Computed values

When a (10-1)-oriented surface of Ni2 Se3 Ta1 (P21/m, no. 11) is calculated with r2SCAN+rVV10, the work function is 5.08 eV. We ran r2SCAN on the (100) surface of SrMgCu4 (F-43m) and found that its work function is 3.21 eV. We ran r2SCAN on the (201) surface of BaPtGa (P213) and found that its work function is 2.94 eV. We ran r2SCAN on a (110)-oriented surface of B1 Ga1 Nb4 (P4/mcc, no. 124) and found that its work function is 3.85 eV. When a (130)-oriented surface of ordered Ba0.5Ca0.5Sn (Cmcm, no. 63) is calculated with r2SCAN, the work function is 2.53 eV. We ran r2SCAN on a (110)-oriented surface of Co1 Sc1 (Pm-3m, no. 221) and found that its work function is 4.20 eV. When a (210)-oriented surface of FeB-type ZrGe is calculated with r2SCAN, the work function is 4.12 eV. When a (221)-oriented surface of A15 W is calculated with r2SCAN, the work function is 4.37 eV. In experiments on W (phase not stated), the work function is 4.3 eV ((221) face, 78 K, field emission).